compound	space group	functional	result
Mo3W(211)	Fm-3m, No. 225	r2SCAN meta-GGA	workfunction 4.08 eV
Sc2GeN	P63/mmc, No. 194	r2SCAN meta-GGA	average volume per atom 15.3 Å^3/atom